## reactant complex of the gas-phase reaction Mo(cyclo[CH2CHCHCHCHCHCH])(CO)2 + SiH(OSiH3)3 → MoH(cyclo[CH2CHCHCHCHCHCH])(Si(OSiH3)3)(CO)2, singlet; second reactant: a molecular model of a hydride; surface modeled: silica
PW6B95-D3(BJ)//ωB97X-D3(BJ) results
remark: not checked against measurements
enthalpy at 298 K relative to the separated reactants: -88.4 kJ/mol

## single WS₂ sheet, recoil ejection of S from the surface, kick 25° from the outward normal at a random open azimuth to the S atom, which has 3 S-W bonds to the surface and is outermost, 1.39 nm² cell at 0 K, one trajectory after a recoil of 6.614 eV
r2SCAN molecular dynamics results
kinetic energy of the S along the normal (at 10.34 fs): 3.85 eV
kinetic energy of the S along the normal (at 21.75 fs): 1.91 eV
kinetic energy of the S along the normal (at 43.32 fs): 0.45 eV
kinetic energy of the S along the normal (at 77.3 fs): 0.25 eV
kinetic energy of the S along the normal (at 124.01 fs): 0.18 eV
kinetic energy of the S along the normal (at 174.97 fs): 0.13 eV

## amorphous Ga-Zn oxide (Ga:Zn = 5:1), O atom (neighbours Ga at 1.86 Å (which has 4 O), Ga at 1.93 Å (4 O), Zn at 2.11 Å (4 O); 2.71 Å from the defect) at an O vacancy (charge +1; the missing O was bonded to 3 Ga; nearest metals Ga at 1.9 Å, Ga at 2.1 Å, Ga at 2.2 Å, Zn at 2.9 Å and Ga at 3.0 Å)
r2SCAN meta-GGA results
remark: not checked against measurements; a learned potential made the glass; it may ionize in a larger cell; this form is never the stable one in HSE06
isotropic ¹⁷O hyperfine coupling: -138 MHz
principal ¹⁷O hyperfine value (smallest in size): -130 MHz
principal ¹⁷O hyperfine value (middle in size): -130 MHz
principal ¹⁷O hyperfine value (largest in size): -156 MHz

## pristine Cu(111), ordered monolayer of the thiol C12H26S (R-SH → RS* + ½ H2, R = dodecyl), 3.64 molecules per nm², 1 per cell
BEEF-vdW on rev-vdW-DF2 geometries results
remark: this kind of calculation missed its lab check; without the metal adatoms that real thiolates bind; such changes were mostly too negative
change in work function on coating: -0.87 eV

## WC (tungsten carbide) (P6̄m2, hexagonal), Mn diffusion via vacancies, on C's site, paired with a vacancy of C
PBEsol on r2SCAN geometries results
remark: not checked against measurements; activation energies built on it missed their lab check
migration barrier (within the (001) plane): 3.23 eV
upper bound on the migration barrier (in all three dimensions): 5.24 eV

## Ge(100)-(2×1) with H-Ge-Ge-H surface dimers, reaction Ge-H* + InMe3 → Ge-InMe2* + CH4 (ligand exchange on a hydrogen-ended surface), 1.28 nm² cell
HSE06-D3(BJ)//r2SCAN+rVV10 results
remark: not checked against measurements
activation barrier (from the adsorbed state): 0.89 eV
transition-state energy (relative to the separated reactants): 0.21 eV
reverse barrier (from the adsorbed products): 2.00 eV
overall barrier (largest rise from any state to a later one, desorption included): 0.89 eV

## Ru solutes at the coherent Σ3 (112) twin, tilt axis [11̄0], in bcc Mo, 1.37 solute atoms per nm²
r2SCAN meta-GGA results
remark: this method missed its lab check
segregation energy from its most stable site in bulk Mo (negative if bound) (most stable site): -0.43 eV

## the Σ99 (771)[1-10] symmetric tilt grain boundary in diamond-cubic C
HSE06 hybrid DFT results
remark: not checked against measurements; a lower structure may exist
grain boundary energy: 2.534 J/m²

## MoSi₂ (molybdenum disilicide) (I4/mmm, tetragonal), C11b structure, in shear on (001) along [100], other stresses relaxed
r2SCAN meta-GGA results
strain normal to the plane (at 28% shear strain): 6.6 %

## AlN (0001) face with adsorbed fluorine (F/top-layer Al atomic ratio = 0.75), surface N atom (bonded to 4 Al; 2.5 Å below the surface's top heavy atom; one of 5 alike)
r2SCAN ΔSCF on r2SCAN+rVV10 geometries results
remark: its lab check passed, but had no case like this; the slab has an unscreened polarization field
core-level N 1s binding energy (from the vacuum level, calibrated to one measured line): 402.88 eV
final-state (screening) part of the N 1s shift (relative to the substrate's own line): 0.28 eV

## baddeleyite-type hafnia, point defect Te_O, on the O site with 3 Hf neighbours at a mean 2.08 Å, net spin 1 μB at charge +3 and 0 μB at charge +2, in a metastable form at charge +3
HISS results
remark: it has rearranged away from the named sites; one charge is never the lowest (negative U); this method missed its lab check
transition level above valence band (+3/+2): 2.36 eV
transition level below conduction band (+3/+2): 4.22 eV

## near-interface O vacancy in Si₄O₅N₂/Si(001), 4.7 Å into the amorphous Si4O5N2 from interface 1, total charge 0, reaction: among the atoms of Si-Si + a free H atom, a step that forms Si-H
r2SCAN meta-GGA results
remark: one path at one site in one model; the start was held apart, and is no minimum; not checked against measurements
energy of the initial state relative to the neutral site alone and a free H atom: -0.14 eV

## isolated neutral S–Rh diatomic system, lowest electronic state found, classical scattering by the repulsive part of the potential, by centre-of-mass energy
scalar-relativistic r2SCAN results
remark: not checked against measurements
momentum-transfer cross section (at 100 eV): 3.60 Å²
momentum-transfer cross section (at 300 eV): 2.31 Å²
momentum-transfer cross section (at 1000 eV): 1.21 Å²
momentum-transfer cross section (at 3000 eV): 0.588 Å²

## isolated neutral Sr–Zr diatomic system, lowest electronic state found, relative to the separate atoms
scalar-relativistic LDA results
remark: not checked against measurements
interaction energy (0.7 Å apart): 748.3 eV
interaction energy (0.8 Å apart): 473.2 eV
interaction energy (0.9 Å apart): 306.3 eV
interaction energy (1 Å apart): 200.2 eV
interaction energy (1.1 Å apart): 132.2 eV
interaction energy (1.2 Å apart): 87.97 eV

## cubic perovskite STO, point defect B_Sr
DD-RSH-CAM results
remark: this method missed its lab check
transition level above valence band (+1/0): 3.81 eV
transition level below conduction band (+1/0): 0.45 eV

## gas-phase conversion of NbF₅ to Nb(CH₃O)F₄ via protonolysis by CH₃OH with release of HF
ωB97X-D3(BJ) results
activation entropy at 298 K and 1 bar (from separated reactants, singlet path): -154.6 J/(mol K)
zero-point contribution to the activation enthalpy (from separated reactants, singlet path): -3.1 kJ/mol

## *AlH₃I → *AlH₃ + *I on Al₃Ta(110) (Al-terminated)
RPBE//rev-vdW-DF2 results
remark: this method puts whole depositions too far uphill
reaction energy (each species adsorbed separately): -0.16 eV

## gas-phase dissociation SiCl(OMe)3 → SiCl(OMe)2 + OCH3
PBE0-D3(BJ)//ωB97X-D3(BJ) results
remark: not checked against measurements
bond dissociation energy at 0 K: 4.93 eV

## a-InGaZnO (In:Ga:Zn = 1:2:1), O atom (bonded to 3 Ga; 3.51 Å from the defect) at interstitial H (charge -1; as a hydroxyl; nearest metals Zn at 2.3 Å, Ga at 2.4 Å, Zn at 2.9 Å, In at 2.9 Å and Ga at 3.0 Å)
HSE06 on r2SCAN geometries results
remark: such values missed their lab check; a learned potential made the glass; metals trap two of the electrons, and in HSE06 such forms are almost never as stable as charge +1; includes a lasting rearrangement of the glass
quadrupole coupling C_Q of ¹⁷O: 6.66 MHz

## amorphous indium-zinc oxide (2:1 In:Zn), In atom (bonded to 5 O; 3.75 Å from the defect) at interstitial H (charge -1; as H on metal; nearest metals In at 1.9 Å, In at 2.1 Å, In at 3.6 Å, In at 3.7 Å and In at 3.8 Å)
LAK on r2SCAN geometries results
remark: such values missed their lab check, which had only other elements; a learned potential made the glass; usually not the lowest form at this charge
quadrupole coupling C_Q of ¹¹⁵In: -290 MHz

## inward transport of atomic fluorine at the CoSi₂ (111) facet terminated by silicon, 2.0 F atoms/nm², from its most stable site on the surface to that up to 2.58 Å deep
RPBE + harmonic transition-state theory on rescaled rev-vdW-DF2 geometries and vibrations results
remark: not checked against measurements; the thin clean slab is slightly more stable with its upper planes slid; the saddle leads to a state with a displaced host atom
log10 of the rate constant in s⁻¹ (200 °C): -37.0
log10 of the rate constant in s⁻¹ (300 °C): -28.4
log10 of the rate constant in s⁻¹ (400 °C): -22.4

## LaAl₂ (Fd3̄m, cubic), lanthanum antisite on the aluminum site paired with aluminum interstitial, lowest such form found
PBEsol + dilute-defect thermodynamics results
remark: not checked against measurements
effective (Arrhenius) formation energy at 300 °C (stoichiometric crystal): 4.24 eV
effective (Arrhenius) formation energy at 300 °C (0.2 at.% excess Al): 5.23 eV
effective (Arrhenius) formation energy at 300 °C (0.2 at.% excess La): 2.94 eV

## Si/Ti-terminated C54-TiSi₂(131) with one Si atom 4.6 Å below the surface replaced by Al, axes a < b < c
BEEF-vdW on rescaled rev-vdW-DF2 geometries results
remark: the same calculation in rev-vdW-DF2 missed its lab check on pure metals
substitution energy (Al taken from solid Al, Si returned to solid Si): 0.40 eV

## amorphous InGaZnO4 (cooled at 270 K/ps), O atom (bonded to 3 Ga; 3.40 Å from the defect) at interstitial H (charge -1; as H on metal; nearest metals Ga at 1.6 Å, Zn at 2.5 Å, Zn at 2.8 Å, Ga at 3.1 Å and Ga at 3.2 Å)
HSE06 on r2SCAN geometries results
remark: such values missed their lab check; a learned potential made the glass; usually not the lowest form at this charge
quadrupole coupling C_Q of ¹⁷O: 6.62 MHz

## cleavage of the Si–N bond of the silicon nitride cluster model Si(OH)₃-N(SiH₃)₂ by HCl in aqueous solution, 3 further explicit waters, etchant at 1 mol/L, its parts already together, direct path with no adduct
PBE0-D3(BJ)/SMD//B3LYP-D4 results
remark: this method missed its lab check; ωB97M-V's Si-N barriers are far below those from measured etch rates
Gibbs energy barrier at 25 °C (largest rise from the reactants or any minimum reached first): 64.6 kJ/mol
log10 of the Eyring rate per bond in s⁻¹ (25 °C, 1 mol/L of preassociated etchant): 1.5

## ionizing electron–TiCl₄(AsH₃) collision in the gas phase that yields the TiCl₄ cation, a neutral AsH₃ fragment and 2 free electrons
r2SCAN-D4//ωB97X-D3(BJ) results
remark: not checked against measurements
thermochemical threshold energy at 0 K: 11.13 eV

## La₂O₃ (lanthana) (P3̄m1, trigonal), A-type structure, in shear on (0001) along [-12-10], other stresses relaxed
r2SCAN meta-GGA results
remark: the structure may change to another form before the highest stress; the indices depend on the axes' setting, which may be turned 180° about c from the usual one
volume change (at 24.5% shear strain): 7.5 %
volume change (at 28% shear strain): 8.4 %
volume change (at 31.5% shear strain): 9.2 %
volume change (at 35% shear strain): 9.7 %
volume change (at 38.5% shear strain): 10.1 %
volume change (at 42% shear strain): 10.4 %

## a-InGaZnO (In:Ga:Zn = 4:2:3), O atom (bonded to 2 In and 2 Zn; 2.70 Å from the defect) at interstitial H (charge -1; as H on metal; nearest metals Zn at 1.8 Å, In at 1.9 Å, Zn at 3.0 Å, Zn at 3.1 Å and In at 3.2 Å)
HSE06 on r2SCAN geometries results
remark: such values missed their lab check; a learned potential made the glass; usually not the lowest form at this charge
quadrupole coupling C_Q of ¹⁷O: -1.45 MHz

## polar orthorhombic (Pca21) HfO2 with Ce on 3.12% of the cation sites, stress-free, one quasi-random Hf31CeO64 cell, uniform polarization reversal through the tetragonal structure
r2SCAN+rVV10 results
volume per cation site (at the transition state): 33.36 Å³
computed band gap (at the transition state): 2.70 eV

## gas-phase dissociative ionization e⁻ + La(iPrCp)2 → La(iPrCp) + iPrCp⁺ (rearranged) + 2 e⁻
ωB97M-V//ωB97X-D3(BJ) results
remark: not checked against measurements; a ground state's spin is unsure; spin-contaminated
thermochemical threshold energy at 0 K: 11.33 eV

## parallel bilayer of SnS2 on H-MoTe2 sliding from AbA BcA to AbA CaB stacking, sites lettered from the bottom, anions in capitals, strained to a common lattice
DFT-LDA results
remark: not checked against measurements; rough, as the gap is nearly or fully closed; the LDA lacks long-range dispersion
interlayer binding energy (in AbA BcA stacking): 14.43 meV/Å²

## Mg (single atom) / free-standing pristine 1L 1H-MoTe₂, where it lands, in a periodic sheet of 63 atoms
r2SCAN+rVV10 results
highest filled level relative to the vacuum (on the atom's side): -4.38 eV
lowest empty level relative to the vacuum (on the atom's side): -3.83 eV